Calculated properties

## YCuSn (space group P6_3mc, #186)
r²SCAN results
net spin moment: 0.00 Bohr magnetons per atom

## Ta2W3Ge2Si8(001) surface (space group P4/nmm, #129)
r2SCAN+rVV10 results
surface energy per unit area: 1.69 J m⁻²

## Ti5C4H (space group C2/m)
isotropic Eliashberg theory in r2SCAN results
r2SCAN-based isotropic Migdal–Eliashberg critical temperature corrected for spin-orbit interaction where applicable: 0.0 K

## Cs6InSb3 (space group P2_1/m, #11)
r2SCAN+rVV10 results
net spin moment: 0.00 Bohr magnetons per atom

## PbNd2S4(110) surface (space group I-42d, #122)
r²SCAN results
surface energy per unit area: 0.63 J m⁻²

## MgBr2 (space group P-3m1, #164)
r2SCAN+rVV10 results
bulk elastic modulus: 21 GPa

## KTe2O6 (space group R-3m, #166)
r²SCAN results
ΔE_f: -1.27 eV per atom

## InSiTe3 (space group R-3, #148), temperature: 600, bands: hse06, carriers: electrons, doping: 19
r2SCAN's bands fitted to HSE06's (with spin-orbit coupling) results
energy gap E_g of the band structure used, at the HSE06+SOC level: 1.10 eV

## Sc2CuN (space group R-3m, #166)
r²SCAN results
ΔE_f: -1.00 eV per atom

## ZnMoO4 (space group P-1), temperature: 300
Boltzmann equation in PET-MAD, on a structure that the potential relaxed and DFT didn't results
relative coherence contribution to the lattice thermal conductivity at 300 K (BTE, machine-learned potential): 49.02 %
4-phonon scattering normalised by total scattering for heat-transporting modes at 300 K (phonon Boltzmann equation, MLFF): 24.4 %
MFP below which phonons contribute 50% of κ_lat at 300 K (ML potential, BTE): 6.6 nm
BTE-calculated a-axis lattice thermal conductivity κ_L at T = 300 K using a machine learning potential (MLP): 1.17 W/m-K
bb component of the lattice thermal conductivity tensor at 300 K (BTE with MLIP force constants): 1.11 W/m-K
κ_ph ∥ c (300 K, BTE, ML potential): 0.88 W/m-K

## CaSb2O4(110) surface (space group P4_2/mbc, #135)
r²SCAN results
surface energy per unit area: 0.38 J m⁻²

## Ta6WMnFe8Sb8 (space group F-43m, #216)
r²SCAN results
ρ_calc: 11.09 g/cm³
cohesive energy (E_coh): 4.95 eV per atom
DOS(E_F): 0.395 per eV per atom

## Y3InN(110) surface (space group Pm-3m, #221)
r²SCAN results
surface energy per unit area: 1.46 J m⁻²

## Ni5PdSb2 (space group I-4m2, #119)
r²SCAN results
ΔE_f: -0.11 eV per atom

## TiAl3-type TaPt3(001) surface
r²SCAN results
electron work function: 4.63 eV

## Mg4Al11Ge4BN20 (space group P1, #1)
r²SCAN results
low-frequency dielectric constant: 8.8

## NaAgF4 (space group I4/mcm, #140)
r²SCAN results
ΔE_f: -1.89 eV per atom

## CaCo3Ti4O12 (space group Im-3)
r2SCAN+U results
modulus of elasticity in shear: 116 GPa
tensile modulus: 297 GPa

## Li2CaH4 (space group Pnma, #62)
r²SCAN results
ρ_calc: 1.33 g/cm³
E_compound − E_competing phases: 78 meV per atom
cohesive energy (E_coh): 2.56 eV per atom

## AsP (space group P3m1, #156)
r2SCAN+D4 results
modulus of elasticity in shear: 23 GPa
tensile modulus: 55 GPa

## AgRhS2 (space group R-3m)
r²SCAN results
modulus of elasticity in shear: 25 GPa
tensile modulus: 70 GPa

## AlTeBr (space group Pnnm, #58)
r2SCAN+rVV10 results
net spin moment: 0.00 Bohr magnetons per atom

## TlSn2Br5 (space group P21/c), (001) surface
r2SCAN+rVV10 results
surface energy per unit area: 0.27 J m⁻²

## TiTaB2 (space group Amm2, #38)
r²SCAN results
ΔE_f: -0.91 eV per atom